Within PBEsol, C atoms dispersed at random in the lattice interstices of CuAl$_2$ (copper dialuminide) (I4/mcm, #140) (defect-to-lattice-site ratio 11.9:100) is found to have a shortest C–C distance of 3.14 angstrom, a d$_{min}$(C–Cu) of 2.18 angstrom, a d$_{min}$(C–Al) of 1.93 angstrom, a shortest Cu–Cu distance of 2.38 angstrom, a d$_{min}$(Cu–Al) of 2.32 angstrom and a shortest Al–Al distance of 2.52 angstrom. Randomly placed interstitial C atoms in NiSi2 (Fm-3m) (5.8 per 100 lattice sites) was studied in PBEsol (remark: many defects may have changed form on relaxing; not fully relaxed), where its shortest C–C distance equals 2.62 angstrom, its d$_{min}$(C–Ni) equals 1.89 angstrom, its d$_{min}$(C–Si) equals 1.79 angstrom, its shortest Ni–Ni distance equals 2.47 angstrom, its d$_{min}$(Ni–Si) equals 2.18 angstrom and its shortest Si–Si distance equals 2.36 angstrom. Randomly placed interstitial C atoms in Co (P63/mmc) (12.0 per 100 lattice sites, begun with parallel moments) was studied in PBEsol, where its shortest C–C distance equals 2.54 angstrom, its d$_{min}$(C–Co) equals 1.79 angstrom and its shortest Co–Co distance equals 2.34 angstrom. Within PBEsol, amorphous Ta45Al30C25 (melt-quenched) (remark: some light atoms bonded to each other; a learned potential made the glass) is found to have a minimum C–C interatomic distance of 1.47 angstrom, a minimum C–Al nearest-neighbour separation of 1.91 angstrom, a minimum C–Ta nearest-neighbour separation of 2.01 angstrom, a minimum Al–Al interatomic distance of 2.49 angstrom, a minimum Al–Ta nearest-neighbour separation of 2.55 angstrom and a minimum Ta–Ta interatomic distance of 2.65 angstrom.